First-principles data

Compound  Space group  System  Functional  Remark  Result
amorphous indium gallium zinc oxide with an atomic ratio of In:Ga:Zn = 1:4:1  -  Ga atom (bonded to 4 O; 3.04 Å from the defect) at interstitial H (charge +1; as a hydroxyl; nearest metals In at 2.5 Å, In at 2.7 Å, Ga at 3.0 Å, In at 3.2 Å and In at 3.3 Å)  r²SCAN  such values missed their lab check; a learned potential made the glass  C_Q(⁷¹Ga) -16.5 MHz; η (EFG) 0.66
Y2Au2Sn  P4_2/mnm  r2SCAN structure  LAK  -  mean Fermi velocity vF 6.01 ×10⁵ m/s